With DD-PBE0 on HSE06 geometries, we obtain for interstitial O complexed with interstitial H (Oᵢ–Hᵢ) in zinc-blende Si₀.₅Ge₀.₅ in F-43m, #216 (an ordered alloy, charge 0, spin 1/2, about Cs symmetry, nucleus: Ge with 3 Si at 2.38 to 2.39 Å and 1 O at 2.60 Å, with the most spin) (remark: this charge is never the stable one; the isotropic part lacks core polarization) an isotropic ⁷³Ge hyperfine constant of -96.4 MHz and a ⁷³Ge dipolar hyperfine constant T (A∥ = a_iso + 2T) of -20.2 MHz. With PBEsol on HSE06 geometries, we obtain for the vacancy complexed with substitutional B (V_Ge–B_Ge) in Ge-I (at the measured lattice, charge 0, spin 1/2, about Cs symmetry, nucleus: Ge with 4 Ge at 2.45 to 2.46 Å, 6.26 Å from the atom with the most spin, mean of 2 alike) (remark: sensitive to the k-mesh; rough, as it's sensitive to the k-mesh; the isotropic part lacks core polarization) an isotropic ⁷³Ge hyperfine constant of -7.59 MHz and a ⁷³Ge dipolar hyperfine constant T (A∥ = a_iso + 2T) of -0.93 MHz.